Simulation summary

Formula; Symmetry; Case; Method; Remark; Result
Nb₆Sb₃Te₁₁; R3m; -; r2SCAN+rVV10; -; net spin moment 0.00 μB per atom
Ac₃Si₆N₁₁; P4̄2₁m; -; r2SCAN; -; net spin moment 0.00 μB per atom
La₃Sc₂Al₃O₁₂; Ia3̄d; -; an estimate of Ce³⁺'s light (r2SCAN+U ΔSCF and a learned potential's force constants); -; "Ce(III) luminescence Stokes shift (est.) 0.38 eV; estimated spectral width of each of the two luminescence bands of trivalent cerium at 300 K 271 meV"
Cs₂RbBi₂Ta₃O₁₂; Cm; -; r2SCAN+rVV10; -; E_form -2.44 eV per atom
Cu24Al7Sb; Amm2; (120) surface; r2SCAN; -; surface energy σ 1.28 J/m2
Ce₄IrO₉; Fmmm; -; r2SCAN; -; E_form -3.20 eV per atom
Mn₄MoN₅; P6₃/mmc; -; r2SCAN; -; "modulus of rigidity 93 GPa; modulus of elasticity 244 GPa"
Al₄O₂(BO₄)(BO₃); Cmc2₁; -; DD-r2SCANH; -; calculated band gap 8.99 eV
NaAg₃O₄; P2₁/c; -; r2SCAN; -; E_form -0.46 eV per atom
Ba₂HfS₆; P2₁; NSP calculation; r2SCAN+rVV10; -; E_form -1.70 eV per atom
Pd₄In₃Sn; R3; -; PBEsol; -; "mass density 10.48 g/cm3; ΔE vs. competing phases -1 meV per atom; DOS(E_F) 0.19 per eV per atom"
Al2Se3; Cmc21; (110) surface; r2SCAN; -; VBM depth below vacuum 6.62 eV
magnesium metavanadate; P3̄1m; -; r2SCAN; -; compression modulus 149 GPa
(110) Ag₁₆Mg₇SnGe₈Se₃₂ surface; P4̄; -; r2SCAN; may be polar; surface energy σ 0.40 J/m2
ScTiO₃; Pnma; -; r2SCAN; -; "maximum atomic magnetic moment μ_max 0.61 μB; saturation magnetisation μ_0M_s 0.22 T; E(lowest non-FM order) − E(FM) 9 meV per magnetic atom"
Be₄Si₃BC₃N; P6₃mc; -; HSE06 with spin-orbit coupling; -; calculated band gap 1.61 eV